Within RPBE, the (11-21) surface of FeNiP [P-62m] is found to have a DFT (RPBE) adsorption energy for N* of -0.51 eV, a DFT (RPBE) adsorption energy for O* of -0.16 eV and a difference in energy of adsorption (N minus O) at the GGA-RPBE level of -0.35 eV. Within RPBE, a (31-1)-oriented Rh6IrPt4 surface [C2/m] is found to have a DFT (RPBE) adsorption energy for N* of -0.31 eV, a DFT (RPBE) adsorption energy for O* of 0.20 eV and a difference in energy of adsorption (N minus O) at the GGA-RPBE level of -0.51 eV. Within RPBE, a (110)-oriented Th2GaAs surface [P4/mmm] is found to have a DFT (RPBE) adsorption energy for N* of -1.00 eV. a (001)-oriented W2B surface [I4/mcm] was studied in RPBE, where its DFT (RPBE) adsorption energy for N* equals -1.98 eV, its DFT (RPBE) adsorption energy for O* equals -1.74 eV and its difference in energy of adsorption (N minus O) at the GGA-RPBE level equals -0.24 eV. The (11-21) surface of Y3PdAg2In3 [P-6] was studied in RPBE, where its DFT (RPBE) adsorption energy for N* equals -0.95 eV. Within RPBE, a (001)-oriented ThCr2Si2-type TbIr2Si2 surface is found to have a DFT (RPBE) adsorption energy for N* of -1.13 eV. a (102)-oriented Sc3RuOs2P3 surface [Amm2] was studied in RPBE, where its DFT (RPBE) adsorption energy for N* equals -0.50 eV. The (111) surface of HoNiC2 [Amm2] was studied in RPBE, where its DFT (RPBE) adsorption energy for N* equals -0.77 eV. Within RPBE, a (101)-oriented NdNiAl surface [Pnma] is found to have a DFT (RPBE) adsorption energy for N* of -1.05 eV. a (110)-oriented ErFe4Ge2 surface [Pnnm] was studied in RPBE, where its DFT (RPBE) adsorption energy for N* equals -0.80 eV, its DFT (RPBE) adsorption energy for O* equals -1.61 eV and its difference in energy of adsorption (N minus O) at the GGA-RPBE level equals 0.81 eV. a (101)-oriented ErOsSi surface [Pnma] was studied in RPBE, where its DFT (RPBE) adsorption energy for N* equals -0.76 eV. a (112)-oriented SmIrSi surface [I41md] was studied in RPBE, where its DFT (RPBE) adsorption energy for N* equals -0.82 eV. Within RPBE, the (100) surface of Ru4SiP [Pmn21] is found to have a DFT (RPBE) adsorption energy for N* of -0.63 eV, a DFT (RPBE) adsorption energy for O* of -0.13 eV and a difference in energy of adsorption (N minus O) at the GGA-RPBE level of -0.51 eV. a (10-10)-oriented CaNi3Zn2 surface [P6/mmm] was studied in RPBE, where its DFT (RPBE) adsorption energy for N* equals -0.74 eV. Within RPBE, the (101) surface of CoRh3P2 [P-4m2] is found to have a DFT (RPBE) adsorption energy for N* of 1.18 eV, a DFT (RPBE) adsorption energy for O* of 0.92 eV and a difference in energy of adsorption (N minus O) at the GGA-RPBE level of 0.26 eV. a (11-1)-oriented Y2Ru2Al surface [C2/c] was studied in RPBE, where its DFT (RPBE) adsorption energy for N* equals -0.86 eV.